1. C6H6IP in P21/m, at 1 GPa: HSE06+D3 longest P–neighbour distance in the first coordination sphere 1.722 Å, relative volume variation -11.56 %
2. orthorhombic AlGa₆PSb₆ in Imm2, orthorhombic, -2% biaxial strain parallel to (001): hybrid DFT (HSE06) longest P–neighbour distance in the first coordination sphere 2.460 Å, lattice strain Δd/d0 of the (001) planes 1.719 %
3. Ni8As2P in C2/m, -0.8% biaxial strain in the (001) plane: DFT (r2SCAN) longest P–neighbour distance in the first coordination sphere 2.283 Å, lattice strain Δd/d0 of the (001) planes 0.991 %
4. orthorhombic zinc diphosphide in Pna2₁, orthorhombic, at 10 GPa: hybrid DFT (HSE06) longest P–neighbour distance in the first coordination sphere 2.320 Å, relative volume variation -10.07 %
5. monoclinic Nb₃TaAs₂P₂ in Cm, monoclinic, +2.25% biaxial strain parallel to (001): DFT (r2SCAN) longest P–neighbour distance in the first coordination sphere 2.598 Å, lattice strain Δd/d0 of the (001) planes -1.798 %
6. orthorhombic POCl₃ in Pmn2₁, orthorhombic, at 3 GPa: HSE06+D3 longest P–neighbour distance in the first coordination sphere 1.452 Å, relative volume variation -23.02 %
7. monoclinic CdMgCa₄P₂As₂ in Cm, monoclinic, +0.5% biaxial strain parallel to (001): hybrid DFT (HSE06) longest P–neighbour distance in the first coordination sphere 2.960 Å, lattice strain Δd/d0 of the (001) planes -0.438 %
8. orthorhombic In₅P₂Sb₃ in Immm, orthorhombic: DFT (r2SCAN) longest P–neighbour distance in the first coordination sphere 2.927 Å
9. monoclinic Ga₃BN₃P in Cm, monoclinic, at 3 GPa: DFT (r2SCAN) longest P–neighbour distance in the first coordination sphere 1.929 Å, relative volume variation -1.873 %
10. monoclinic C₁₂H₂₈NiP₂Se₄ in P2₁/c, monoclinic, at 4.5 GPa: r²SCAN+rVV10 longest P–neighbour distance in the first coordination sphere 1.817 Å, relative volume variation -18.52 %
11. TaP in Cmcm, -2% biaxial strain in the (001) plane: DFT (r2SCAN) longest P–neighbour distance in the first coordination sphere 2.737 Å, lattice strain Δd/d0 of the (001) planes 0.595 %
12. orthorhombic GaIn₅P₄Sb₂ in Pmm2, orthorhombic, -1.6% biaxial strain parallel to (010): DFT (r2SCAN) longest P–neighbour distance in the first coordination sphere 2.571 Å, lattice strain Δd/d0 of the (010) planes 1.139 %
13. monoclinic In₂PAs in Pm, monoclinic, +1% biaxial strain parallel to (100): DFT (r2SCAN) longest P–neighbour distance in the first coordination sphere 2.588 Å, lattice strain Δd/d0 of the (100) planes -0.732 %
14. monoclinic Ba₂Ge₂AsP₃ in C2, monoclinic, under uniaxial strain of -1.6% in the [001] direction: hybrid DFT (HSE06) longest P–neighbour distance in the first coordination sphere 2.339 Å, average transverse strain 0.624 %
15. monoclinic Ga₅P₃As₂ in C2, monoclinic, -3% biaxial strain parallel to (010): DFT (r2SCAN) longest P–neighbour distance in the first coordination sphere 2.345 Å, lattice strain Δd/d0 of the (010) planes 2.490 %
16. orthorhombic MoLiPO in Pmma, orthorhombic, -1.2% biaxial strain parallel to (100): DFT (r2SCAN) longest P–neighbour distance in the first coordination sphere 2.505 Å, lattice strain Δd/d0 of the (100) planes 0.633 %
17. monoclinic Al₅GaP₄As₂ in Cm, monoclinic, -2% biaxial strain parallel to (001): DFT (r2SCAN) longest P–neighbour distance in the first coordination sphere 2.377 Å, lattice strain Δd/d0 of the (001) planes 1.527 %
18. Li5PS4Cl2 in Amm2, -4.5% uniaxial strain along [010]: DFT-PBEsol longest P–neighbour distance in the first coordination sphere 2.056 Å, average transverse strain 1.380 %
19. monoclinic Sr₆AsP₂At₃ in C2/m, monoclinic, under uniaxial strain of -1% in the [100] direction: DFT (r2SCAN) longest P–neighbour distance in the first coordination sphere 3.045 Å, average transverse strain 0.253 %
20. monoclinic Al₅Ga₃PAs₇ in Pm, monoclinic, under uniaxial strain of +0.8% in the [001] direction: hybrid DFT (HSE06) longest P–neighbour distance in the first coordination sphere 2.415 Å, average transverse strain -0.165 %
21. orthorhombic GaIn₃P₄ in Amm2, orthorhombic, +1.5% biaxial strain parallel to (001): DFT (r2SCAN) longest P–neighbour distance in the first coordination sphere 2.585 Å, lattice strain Δd/d0 of the (001) planes -1.561 %
22. orthorhombic ZnCaSrP₂ in Cmc2₁, orthorhombic: hybrid DFT (HSE06) longest P–neighbour distance in the first coordination sphere 3.136 Å
23. orthorhombic C₂Cl₄N₃P in Cmcm, orthorhombic, at 2 GPa: HSE06+D3 longest P–neighbour distance in the first coordination sphere 1.607 Å, relative volume variation -13.46 %
24. orthorhombic AlIn₄P₃Sb₂ in Imm2, orthorhombic, at 8 GPa: hybrid DFT (HSE06) longest P–neighbour distance in the first coordination sphere 2.504 Å, relative volume variation -9.961 %